Simulation summary

DFT (r2SCAN) gives Zr4Cu2In5 (C2/m) a ρ of 7.76 g/cm³, a signed distance to the hull of all other phases (positive above) of 99 meV per atom, a cohesive energy of the solid of 4.14 eV/atom and a DOS at EF of 0.51 per eV per atom.

DFT (r2SCAN) gives Hf₁₆Ta₃₂N₁₆F (Pm, monoclinic) (no spin) a ρ of 15.22 g/cm³, a cohesive energy of the solid of 7.61 eV/atom and a DOS at EF of 0.693 per eV per atom.

r2SCAN+rVV10 predicts that GeSiS₃ (P2₁/c, monoclinic) has a ρ of 2.83 g/cm³, a signed distance to the hull of all other phases (positive above) of 26 meV per atom and a cohesive energy of the solid of 4.15 eV/atom.

DFT (PBEsol) predicts that La₄Ti₃O₁₂ (R-3, rhombohedral) has a ρ of 6.46 g/cm³ and a signed distance to the hull of all other phases (positive above) of 10 meV per atom.

DFT (r2SCAN) predicts that titanite-type CaAlSiO₄F has a ρ of 3.44 g/cm³, a signed distance to the hull of all other phases (positive above) of -1 meV per atom and a cohesive energy of the solid of 6.26 eV/atom.

r2SCAN+rVV10 predicts that ZnIn₂SnAs₄ (I-42m, tetragonal) has a ρ of 5.58 g/cm³, a signed distance to the hull of all other phases (positive above) of 6 meV per atom and a cohesive energy of the solid of 3.13 eV/atom.

DFT (r2SCAN) gives Ta₆C₃N (R3, rhombohedral) a ρ of 14.91 g/cm³, a signed distance to the hull of all other phases (positive above) of 75 meV per atom, a cohesive energy of the solid of 8.25 eV/atom and a DOS at EF of 0.45 per eV per atom.

DFT (r2SCAN) predicts that SmAsO4 (I41/a) has a ρ of 6.52 g/cm³ and a signed distance to the hull of all other phases (positive above) of -262 meV per atom.

r2SCAN+rVV10 predicts that CaCe₃Se₄ (C2/m, monoclinic) has a ρ of 6.02 g/cm³, a signed distance to the hull of all other phases (positive above) of 27 meV per atom, a cohesive energy of the solid of 5.42 eV/atom and a DOS at EF of 0.67 per eV per atom.

r2SCAN+rVV10 gives TbCoO3 (Pnma) a ρ of 8.68 g/cm³ and a signed distance to the hull of all other phases (positive above) of -47 meV per atom.

DFT (r2SCAN) gives Mn₅Co (Cmmm, orthorhombic) a ρ of 6.79 g/cm³, a signed distance to the hull of all other phases (positive above) of 59 meV per atom, a cohesive energy of the solid of 3.53 eV/atom and a DOS at EF of 0.62 per eV per atom.

DFT (r2SCAN) predicts that Ca₂Ga₂GeO₇ (P2₁, monoclinic) has a ρ of 4.16 g/cm³, a signed distance to the hull of all other phases (positive above) of 23 meV per atom and a cohesive energy of the solid of 5.29 eV/atom.

rev-vdW-DF2 gives GaAsSe₃ (Cmc2₁, orthorhombic) a ρ of 5.11 g/cm³ and a signed distance to the hull of all other phases (positive above) of 31 meV per atom.

DFT (r2SCAN) predicts that MnPd₃Ge₂ (P-62m, hexagonal) has a ρ of 9.44 g/cm³, a signed distance to the hull of all other phases (positive above) of 14 meV per atom, a cohesive energy of the solid of 4.33 eV/atom and a DOS at EF of 0.21 per eV per atom.

DFT (r2SCAN) gives Lu₁₇MnAl₆O₃₆ (P1, triclinic) a ρ of 8.51 g/cm³, a signed distance to the hull of all other phases (positive above) of 50 meV per atom and a cohesive energy of the solid of 6.96 eV/atom.

DFT (r2SCAN) gives TaWMo (Fmm2, orthorhombic) a ρ of 15.55 g/cm³, a signed distance to the hull of all other phases (positive above) of 82 meV per atom, a cohesive energy of the solid of 7.26 eV/atom and a DOS at EF of 0.45 per eV per atom.